First-principles data

formula & case & method & remark & result \\
\hline
Si3N4/Si(001) interface & N atom (bonded to 1 H at 1.02 Å and 2 Si at 1.70 to 1.73 Å; 0.5 Å from the defect's centre; 0.1 Å into the amorphous Si3N4 from the interface) at an N dangling bond (backed by two Si) with added H (charge +2; 0.1 Å into the amorphous Si3N4 from the interface) in a stack & PBEsol ΔSCF on HSE06 geometries & atoms' shifts narrowly missed their lab check; one small model of the interface; includes a wider rearrangement of the stack & N 1s core-electron binding energy shift (ΔCEBE), zeroed at the interior average of the amorphous Si3N4 film without the defect 0.84 eV; ΔE_init(N 1s) relative to the mean binding energy inside defect-free a-Si3N4 0.92 eV; final-state relaxation component of the nitrogen 1s photoemission shift from the average line inside the amorphous Si3N4 before the defect is introduced -0.08 eV \\
reactant complex of the gas-phase ligand exchange Nb((CH3)3CN)(N(CH3)2)3 + BCl3 → Nb((CH3)3CN)(N(CH3)2)2Cl + BCl2N(CH3)2 & singlet & ωB97X-D3(BJ) & - & r(Nb–N) of the scissile bond 2.26 Å; MBO(Nb–N) for the bond broken during the reaction 0.41; r(B–Cl) of the scissile bond 1.91 Å; MBO(B–Cl) for the bond broken during the reaction 0.89; niobium–chlorine distance for the bond that the reaction forms 2.87 Å; Mayer bond order of the Nb–Cl bond formed in the reaction 0.38 \\
amorphous In-Ga-Zn oxide (In:Ga:Zn = 10:1:1) & In atom (bonded to 6 O at 2.11 to 2.26 Å), defect-free, quenched sample 7 & LAK on r²SCAN geometries & such values missed their lab check, which had only other elements; a learned potential made the glass & ¹¹⁵In quadrupolar coupling constant C_Q -95 MHz \\
Ge dangling bond backed by two Si and one Ge near the interface of SiO2 on relaxed Si0.75Ge0.25(001) & 1.4 Å into the Si0.75Ge0.25 from interface 1, total charge 0, reaction: Ge• + HF → Ge-F + H & RPBE & one path at one site in one model; the released atom ends up bonded, not free; not checked against measurements & energy change from the isolated neutral dangling bond and gaseous HF to the initial state 0.47 eV; transition-state energy relative to the isolated neutral dangling bond and gas-phase HF 1.89 eV; FS energy referenced to the separated reactants, neutral dangling bond and gas-phase HF 1.07 eV \\
ligand-exchange reaction VOCl3 + SiH3N(CH3)2 → VO(N(CH3)2)Cl2 + SiH3Cl in the gas phase & - & ωB97M-V//ωB97X-D3(BJ) & not checked against measurements & enthalpy of reaction at 298 K -62.7 kJ mol⁻¹; molar Gibbs energy change on reaction at 100 °C and a pressure of 1 bar -59.0 kJ mol⁻¹; molar Gibbs energy change on reaction at 200 °C and a pressure of 1 bar -57.8 kJ mol⁻¹; molar Gibbs energy change on reaction at 300 °C and a pressure of 1 bar -56.5 kJ mol⁻¹; molar Gibbs energy change on reaction at 400 °C and a pressure of 1 bar -55.2 kJ mol⁻¹ \\
hydroxylated α-phase Al2O3(0001) at 15.3 bridging OH per nm² & reaction O-H* + O-Zr(NEtMe)3* → (O)2Zr(NEtMe)2* + HNEtMe (later ligand exchange; following O-H* + Zr(NEtMe)4 → O-Zr(NEtMe)3* + HNEtMe; the grafted Zr is bonded to one O and two OH of the surface), 1.37 nm² cell & HSE06-D3(BJ)//r²SCAN+rVV10 & not checked against measurements & reaction energy ΔE with the products at infinite separation 0.67 eV; reaction energy to the separated products, at the best site found 0.12 eV; ΔE to the adsorbed products (before desorption) -0.23 eV; E_des of the gas-phase product 0.90 eV \\
Ge(111), with one H on each top Ge atom & etch step (*Ge)SiH3 + HCl(g) → *GeH + SiH3Cl(g) (HCl breaking the last Si-Ge back bond), 1.25 nm² cell & HSE06-D3(BJ)//r²SCAN+rVV10 with a CCSD(T) cluster correction & not checked against measurements & adsorption energy E_ads before reaction (negative = exothermic) -0.18 eV; reaction energy from separated reactants to separated products -0.40 eV; reaction energy ΔEr (free reactants to adsorbed products, desorption excluded) -0.66 eV; desorption energy E_des of the volatile product 0.26 eV \\
rhombohedral perovskite lanthanum aluminum oxide & substitutional Co impurity at the Al site, net spin 0 μB at charge 0 and 1 μB at charge -1, in a metastable form at charge -1 & HISS & a lower electronic state was found; a real capture probably passes through an excited state; from an extrapolated curve; such barriers missed their lab check, and real ones can be far lower & classical barrier to electron trapping by the defect in charge state 0, from configuration-coordinate curves 0.24 eV \\
β-Si3N4(10-10) covered with NH2 (4.5 nm⁻²) and NH (4.5 nm⁻²) & band of the rock of NH2 bonded to Si (the higher in wavenumber of 2 such; 2 modes per cell) at the reacting site after the step N-H* + HfCl4 → N-HfCl3* + HCl, 1.3 nm² cell & r²SCAN+rVV10 & not checked against measurements; the product may have lower forms & infrared intensity per cell for polarization perpendicular to the surface 2.1 km/mol \\
amorphous Ga-Zn oxide (Ga:Zn = 1:2) & O vacancy holding one H (charge 0; as H on metal; the missing O was bonded to 3 Ga; nearest metals Ga at 1.7 Å, Ga at 1.9 Å, Ga at 2.3 Å, Zn at 3.4 Å and Zn at 3.7 Å) & LAK on r²SCAN geometries & not checked against measurements; a learned potential made the glass; it may ionize in a larger cell; this form is never the stable one in HSE06 & rms width of the whole ESR spectrum from In, Ga and H hyperfine coupling 130.5 mT; overall ESR hyperfine broadening from In, Ga and H nuclei (standard deviation σ, single dominant nucleus excluded) 10.4 mT; spin participation ratio (as a fraction of a cell of about 160 atoms) 0.034 \\
the aqueous cleavage of the Si-N bond of SiF3-NHSiH3 (a cluster model of silicon nitride) by water (helped by H2SO4) & 3 further explicit waters, etchant at 1 mol/L, its parts already together, associative path & PBE0-D3(BJ)/SMD//B3LYP-D4 & this method missed its lab check & free energy of intermediate 1 (adduct) at 25 °C with respect to the separated reactants 37.8 kJ mol⁻¹; ΔG(separated reactants → TS2) at 25 °C (H transfer) 35.9 kJ mol⁻¹; second-intermediate free energy referenced to the free reactants (adduct, 25 °C) -4.1 kJ mol⁻¹; G_rel of TS3 (Si–O formation + H transfer, 25 °C, zero at isolated reactants) 20.6 kJ mol⁻¹; Gibbs free energy change for forming the third intermediate (adduct) from the isolated reactants at 25 °C -14.3 kJ mol⁻¹ \\
substrate-free ZrO2 film 6 cation layers thick, cut parallel to the (-111) plane of the monoclinic P21/c crystal & with 2 H2O taken up on each face, doped with 2 La for Zr and 1 O vacancy per 44 Å² cell, dopants in the middle layers & r²SCAN+rVV10 & not checked against measurements; sensitive to the arrangement of H; the k-mesh can miss a band edge & ionization energy (IE) on the side with the higher vacuum energy 6.72 eV; ionisation potential referenced to the lower of the two faces' vacuum levels 6.40 eV; higher-vacuum-level-side electron affinity 2.98 eV; χ (surface with lower E_vac) 2.67 eV; computed E_gap (counting any surface states) 3.74 eV \\
amorphous Ga-Zn oxide (Ga:Zn = 1:5) & O atom (neighbours Ga at 1.86 Å (which has 5 O), Ga at 1.90 Å (4 O), Zn at 2.04 Å (4 O), Zn at 2.17 Å (4 O)), defect-free, quenched sample 6 & HSE06 ΔSCF on r²SCAN geometries & not checked against measurements; a learned potential made the glass & EB(O 1s) − ⟨EB(O 1s, defect-free film)⟩ 0.98 eV \\
breaking of the Ti-O bond in a cluster model of TiO2, TiF3-OTi(OH)3, on reaction with H3PO4 in the aqueous phase & 3 further explicit waters, etchant at 1 mol/L, a path on which the metal first binds the new group & ωB97M-V/SMD//B3LYP-D4 & this method missed its lab check; includes the metal's uptake of water; the metal may hold too few waters; forms with a further bridge, which can be much lower, were left out & Eel(product complex) − Eel(separated reactants) -108.3 kJ mol⁻¹ \\
bare monoclinic HfO2(001) & C atom (bonded to H, 2 C and Ru; one of 4 alike) of intact adsorbed Ru(EtCp)2, coverage 0.95 per nm² & r²SCAN ΔSCF on r²SCAN+rVV10 geometries & its lab check passed, but had no case like this; the surface is metastable, as it has a lower form; partly dissociated, with a bond stretched by over 18%; a bond of the surface opens & C 1s BE (vs. E_vac of the adsorbate-free surface, one-point calibration to experiment) 290.33 eV \\
dissociation of adsorbed RuOF4 into adsorbed RuOF3 and F on F-precovered Ru(0001) (11.8 F atoms per nm²) & 1.02 nm² cell & optB88-vdW//rev-vdW-DF2 & the same calculation in rev-vdW-DF2 missed its lab check on clean surfaces' barriers; it binds differently on the clean surface & ΔETS relative to the clean surface (gas-phase reference for both) 5.21 eV \\